Simulation summary

PBE run on intermetallic IrCu4Zn [No. 65] finished: volume = 12.7 Å³ per atom
r²SCAN+rVV10 run on K2ZrBr2Cl4 [No. 128] finished: volume = 28.7 Å³ per atom
vdW-DF-cx run on Rb2GeCl6 [No. 225] finished: volume = 27.0 Å³ per atom
r²SCAN+rVV10 run on cesium potassium rhodium fluoride (Cs2KRhF6) [No. 225] finished: volume = 18.1 Å³ per atom